Simulation summary

At the rev-vdW-DF2 level, CH2CHCHCH2O* → CH2CHCHCH2* + O* on Ru(10-15) shows a r(C···O) of the scissile bond in the transition structure of 2.04 angstrom, a transition-state imaginary-mode wavenumber with immobile slab atoms, sign dropped of 364 cm⁻¹, a net atomic Bader charges summed over the adsorbate in the transition state of -0.75 e and a zero-point energy contribution to the forward activation barrier of -0.06 eV.
At the rev-vdW-DF2 level, decomposition of adsorbed CH2OH to adsorbed CH2 and adsorbed OH on the Cu(111) surface shows a r(C···O) of the scissile bond in the transition structure of 2.02 angstrom, a transition-state imaginary-mode wavenumber with immobile slab atoms, sign dropped of 373 cm⁻¹, a net atomic Bader charges summed over the adsorbate in the transition state of -0.62 e and a zero-point energy contribution to the forward activation barrier of -0.12 eV.
According to rev-vdW-DF2, the reaction acac* → CH3CCHC(CH3)O* + O* on Mo(110) (acac: acetylacetonate) has a r(C···O) of the scissile bond in the transition structure of 1.85 angstrom, a transition-state imaginary-mode wavenumber with immobile slab atoms, sign dropped of 469 cm⁻¹, a net atomic Bader charges summed over the adsorbate in the transition state of -2.16 e and a zero-point energy contribution to the forward activation barrier of -0.11 eV.
According to rev-vdW-DF2, HCO* → CH* + O* on Ir(111) at a CH precoverage of 5.8 nm⁻² (A = 1.03 nm²) (remark: the barrier may be too high, as the path starts above the reactants' lowest state) has a r(C···O) of the scissile bond in the transition structure of 1.85 angstrom, a transition-state imaginary-mode wavenumber with immobile slab atoms, sign dropped of 515 cm⁻¹, a net atomic Bader charges summed over the adsorbate in the transition state of -0.79 e and a zero-point energy contribution to the forward activation barrier of -0.06 eV.